Calculated properties

When Co1 Fe1(100) (space group C2/m) (thickness t = 4.2 Å) is calculated with PBE, the magnetic moment is 2.34 Bohr magnetons per atom.

When B2 Co1 Ni3(110) (space group Fmm2) (thickness t = 5.4 Å) is calculated with PBE, the magnetic moment is 0.14 Bohr magnetons per atom.

When a two-dimensional structure of Co3 Cr1 O8 (space group R-3m) (2L) is calculated with LDA, the magnetic moment is 0.21 Bohr magnetons per atom.

When Co (space group Fm-3m) is calculated with revPBE, the magnetic moment is 1.69 Bohr magnetons per atom. Measurements on it find a saturation moment per atom of 1.7 μB (close-packed cubic).

We ran r2SCAN on a (001) slab of Se1 Ti1 (~9 Å thick, outermost Se replaced by B) and found that its magnetic moment is 0.14 Bohr magnetons per atom.

We ran LDA on Cu1 Ir1 Ni2(110) (space group Pmmm) (thickness t = 8.5 Å) and found that its magnetic moment is 0.18 Bohr magnetons per atom.

When Ag1 Co1(110) (space group P4/nmm) (thickness t = 5.8 Å) is calculated with PBE, the magnetic moment is 0.91 Bohr magnetons per atom.

We ran PBEsol on the (11-20) surface of InTiAs2 (space group P3m1) (6.3 Å film) and found that its magnetic moment is 0.08 Bohr magnetons per atom.